The reaction Ru(tmm)(CO)3 → Ru(tmm)(CO)2* + CO (Ru(tmm)(CO)3 = tricarbonyl(trimethylenemethane)ruthenium) at a full inhibitor layer of (dimethylamino)dimethyl(3,3,3-trifluoropropyl)silane (bound by SiMe2(C2H4CF3)(NMe2) + H* → SiC5H10F3* + C2H7N; 2.1 per nm²), less one molecule per cell, on amorphous SiO2 with 4.1 OH per nm² (1.45 nm² cell, gas at 10 Pa) was studied in transition-state theory on HSE06-D3(BJ)//r2SCAN+rVV10 (remark: not checked against measurements; one patch of a glass that a learned potential made; the slab has a lower form; with estimated vibrations), where its common logarithm of the net per-site reaction rate in s⁻¹ at 150 °C, competition from other reactions ignored equals -15.8, its common logarithm of the net per-site reaction rate in s⁻¹ at 250 °C, competition from other reactions ignored equals -13.1 and its common logarithm of the net per-site reaction rate in s⁻¹ at 350 °C, competition from other reactions ignored equals -11.3. The reaction Hf(NO3)4 → Hf(NO3)3* + NO3* at a full inhibitor layer of aniline (bound by aniline + OH* → C6H6N* + H2O; 4.2 per nm²), less one molecule per cell, on amorphous HfO<sub>2</sub> with 6.7 OH/nm² (1.19 nm² cell, gas at 10 Pa) was studied in transition-state theory on optB88-vdW//r2SCAN+rVV10 (remark: not checked against measurements; from a constrained structure, not a true saddle; one patch of a glass that a learned potential made; the product can fall back, so it assumes a further step that takes 1 s; with estimated vibrations), where its common logarithm of the net per-site reaction rate in s⁻¹ at 150 °C, competition from other reactions ignored equals -8.7, its common logarithm of the net per-site reaction rate in s⁻¹ at 250 °C, competition from other reactions ignored equals -10.1 and its common logarithm of the net per-site reaction rate in s⁻¹ at 350 °C, competition from other reactions ignored equals -11.0. The reaction Y(MeCp)3 → Y(MeCp)2* + MeCp* (Y(MeCp)3 = tris(methylcyclopentadienyl)yttrium) at a full inhibitor layer of butanethiol (bound by BuSH → C4H9S* + ½ H2; 5.6 per nm²) on bare TiN(100) (1.78 nm² cell, gas at 10 Pa) was studied in transition-state theory on r2SCAN+rVV10 (remark: not checked against measurements; a structure isn't fully relaxed; a surface atom is drawn up, over an unknown barrier; from a constrained structure, not a true saddle; its electronic state is in doubt; the final products' energy is unknown; the reference layer relaxed to a lower form; with estimated vibrations), where its common logarithm of the net per-site reaction rate in s⁻¹ at 150 °C, competition from other reactions ignored equals -93.1, its common logarithm of the net per-site reaction rate in s⁻¹ at 250 °C, competition from other reactions ignored equals -75.8 and its common logarithm of the net per-site reaction rate in s⁻¹ at 350 °C, competition from other reactions ignored equals -64.0. Within transition-state theory on rev-vdW-DF2//r2SCAN+rVV10, the reaction C6H13F3NSi* → C3H4F3* + C3H9NSi* at a full inhibitor layer of (dimethylamino)dimethyl(3,3,3-trifluoropropyl)silane (bound by SiMe2(C2H4CF3)(NMe2) → SiC6H13NF3* + CH3*; 1.3 per nm²) on clean tungsten (110) surface (1.48 nm² cell) (remark: r2SCAN+rVV10 missed its lab check on layers' densities and losses; faster ways of decomposing weren't searched; the product can fall back, so it assumes a further step that takes 1 s; the products may lie far above their lowest places; with estimated vibrations) is found to have a common logarithm of the net per-site reaction rate in s⁻¹ at 150 °C, competition from other reactions ignored of -1.0, a common logarithm of the net per-site reaction rate in s⁻¹ at 250 °C, competition from other reactions ignored of -0.8, a common logarithm of the net per-site reaction rate in s⁻¹ at 350 °C, competition from other reactions ignored of -0.7 and a common logarithm of the net per-site reaction rate in s⁻¹ at 450 °C, competition from other reactions ignored of -0.7. The reaction Co(iPr-amd)2 → C16H33CoN4* + H* (by C-H scission; Co(iPr-amd)2 = bis(N,N'-diisopropylacetamidinato)cobalt) on clean copper (111) surface (1.48 nm² cell, gas at 10 Pa) was studied in transition-state theory on rev-vdW-DF2//r2SCAN+rVV10 (remark: this method missed its lab check on sticking probabilities; a lower, reacted state exists; assumes that the H is carried off; the adsorbed molecule has a nearly broken bond), where its common logarithm of the net per-site reaction rate in s⁻¹ at 150 °C, competition from other reactions ignored equals 3.5, its common logarithm of the net per-site reaction rate in s⁻¹ at 250 °C, competition from other reactions ignored equals 1.9, its common logarithm of the net per-site reaction rate in s⁻¹ at 350 °C, competition from other reactions ignored equals 0.7 and its common logarithm of the net per-site reaction rate in s⁻¹ at 450 °C, competition from other reactions ignored equals -0.2. Within transition-state theory on r2SCAN+rVV10, the reaction [C4H9S]* + Ru(acac)3 → acac* + [C4H9S]Ru(acac)2 (Ru(acac)3 = tris(acetylacetonato)ruthenium) at a full inhibitor layer of butanethiol (bound by BuSH → C4H9S* + ½ H2; 5.7 per nm²), less one molecule per cell, on clean ruthenium (0001) surface (1.57 nm² cell, gas at 10 Pa) (remark: not checked against measurements; a structure isn't fully relaxed; a surface atom is drawn up, over an unknown barrier; from a constrained structure, not a true saddle; the final products' energy is unknown; with estimated vibrations) is found to have a common logarithm of the net per-site reaction rate in s⁻¹ at 150 °C, competition from other reactions ignored of -72.2, a common logarithm of the net per-site reaction rate in s⁻¹ at 250 °C, competition from other reactions ignored of -59.8 and a common logarithm of the net per-site reaction rate in s⁻¹ at 350 °C, competition from other reactions ignored of -51.3.